Calculated properties

pyrochlore Y$_2$Mn$_2$O$_7$, (311) surface plane, against: InP; DFT-r2SCAN (remark: from the mean of two unlike faces); ionization energy (IE) calculated with a semilocal XC functional: 5.98 eV; semi-local DFT electron affinity (EA): 4.17 eV; conduction band offset relative to InP (semilocal DFT): 0.17 eV; semilocal valence band offset (hole barrier) from InP: 0.61 eV; barrier height min(Φ$_e$, Φ$_h$) from InP at the semi-local DFT level: 0.17 eV
BiInO$_4$ (P2$_1$/c), (11$\bar{1}$) surface plane; r2SCAN+rVV10 (remark: a learned potential puts a cut that couldn't be used 0.09 J/m² lower); ionization energy (IE) calculated with a semilocal XC functional: 7.97 eV; semi-local DFT electron affinity (EA): 7.55 eV
Nb$_3$W$_5$ (R3m); DFT-r2SCAN; V/N: 16.5 Å³ per atom
Ruddlesden–Popper Ba$_3$Sn$_2$O$_7$, (001) surface plane; HSE06, as a correction to r2SCAN+rVV10; HSE06 ionisation potential (IP): 4.76 eV; electron affinity (EA) from the HSE06 hybrid functional: 1.13 eV
ScRh$_3$Ga$_2$ (Cmmm), (010) surface plane; RPBE; RPBE molecular adsorption energy of O$_2$: -0.81 eV
Mn$_2$TaSe$_6$ (C2/m); r2SCAN+rVV10; exfoliation energy (E$_{exf}$): 21.6 meV Å⁻²
Sc$_3$InS$_6$ (I4$_1$/amd), (001) surface plane; DFT-r2SCAN; ionisation energy: 6.10 eV
Ti$_5$Sb$_3$ (P6$_3$/mcm), (11$\bar{2}$2) surface plane; DFT-r2SCAN; surface energy: 1.12 J m-2
antiperovskite Ca$_3$GeN; DFT-r2SCAN; shear elastic modulus: 43 GPa; Young's modulus (Y): 103 GPa
Sr$_3$(AsO$_4$)$_2$ (R$\bar{3}$m), neutral O vacancy; DFT-r2SCAN; net magnetic moment of the vacancy supercell relative to the pristine supercell: 0.00 Bohr magnetons
Sc$_5$Si$_3$ (P6$_3$/mcm), (0001) surface plane; r2SCAN+rVV10; surface energy: 1.59 J m-2
A15 Nb$_3$Si (Pm$\bar{3}$n), interstitial N; DFT-r2SCAN; binding energy of a single interstitial N atom: 0.80 eV; volume change on inserting one N atom: 7.2 Å3; change in total cell magnetisation on addition of one nitrogen atom: 0.00 Bohr magnetons
A15 Nb$_3$Bi; DFT-r2SCAN; ΔE for the lowest-energy site swap of two unlike atoms: 2.32 eV
Bi$_2$TeO$_6$ (Cmce), Ti substituting for Te; r2SCAN, against HSE06's band edges; acceptor energy level E$_A$ measured from the top of the valence band: 1.00 eV; deepest defect level measured from the nearest band edge: 1.00 eV
ZrNbNi$_6$ (P4/mmm); DFT-r2SCAN; bulk modulus K: 201 GPa
L12 LuPt3 (Pm-3m), (111) surface; DFT-r2SCAN; electron work function: 4.59 eV
Cs2NaYCl6 (Fm-3m); DFT-HSE06; calculated energy gap: 6.51 eV
Pt$_{17}$Zn$_4$Sb$_2$S (P4mm), spin-unpolarized; DFT-r2SCAN; ΔE$_f$: -0.29 eV/atom
Al$_2$SiTe (I$\bar{4}$2d), interstitial I; r2SCAN, against HSE06's band edges; donor transition level below the conduction band minimum: 0.46 eV; acceptor energy level E$_A$ measured from the top of the valence band: 1.13 eV; deepest defect level measured from the nearest band edge: 0.46 eV
ThMg$_{16}$Al$_{12}$ (I$\bar{4}$3m); DFT-r2SCAN; ΔE$_f$: -0.06 eV/atom
La$_4$Al$_6$O$_{15}$ (C2/c), (11$\bar{2}$) surface plane; DFT-r2SCAN; surface energy: 1.35 J m-2
Ba$_3$Hf$_2$O$_7$ (I4/mmm); r2SCAN+rVV10; CB to CB+1 separation ΔE at the CBM k-point: 0.05 eV; minimum VB1–VB2 splitting over states near the VBM: 0.00 eV; lowest hole effective mass in any crystal direction: 1.25 m_e; highest hole effective mass in any crystal direction: 4.82 m_e; energy separation between the VBM and the opposite-spin valence band edge: 0.00 eV; energy separation between the highest and second-highest valence bands at the VBM k-point: 0.26 eV
HfGaGe (Cmcm), (021) surface plane; DFT-r2SCAN; surface energy: 1.38 J m-2
Cu$_2$FeSnSe$_4$ (I$\bar{4}$2m), (110) surface plane; DFT-r2SCAN (remark: may be polar); surface energy: 0.44 J m-2
CoOs2B2 (P4/mbm); DFT-r2SCAN; calculated density: 15.71 g cm⁻³; energy above the convex hull of competing phases: 193 meV per atom; cohesion energy: 6.65 eV/atom; total DOS at the Fermi energy: 0.35 per eV per atom
BiScO$_4$ (P2/c); DFT-HSE06; calculated minimum vertical gap between the valence and conduction bands: 2.63 eV; calculated band gap with SOC: 2.64 eV
Bi$_2$Ti$_4$O$_{11}$ (C2/m), (40$\bar{3}$) surface plane; DFT-r2SCAN; surface energy: 0.78 J m-2
Ga$_2$SnTe (I$\bar{4}$2d); TASK; calculated E$_g$^dir − E$_g$ (TASK): 0.00 eV
Ru2P (Pnma), (100) surface; DFT-r2SCAN; surface energy: 2.17 J m-2
Y3InO6 (R-3); PBE0; ΔE$_f$: -3.21 eV/atom
SrNi$_2$Ge$_2$ (I4/mmm), (105) surface plane, spin-unpolarized; DFT-r2SCAN (remark: perhaps lowered by a distortion); surface energy: 1.01 J m-2
Y$_4$GaSe$_3$ (Pm$\bar{3}$m), (100) surface plane; DFT-r2SCAN (remark: on the Y2GaSe side of (100), next to Ga and Y); activation barrier E$_a$ for N$_2$(ads) dissociation calculated with the r2SCAN functional: 0.35 eV; dissociative chemisorption energy of N$_2$ with fragments on neighbouring sites at the r²SCAN level: -2.15 eV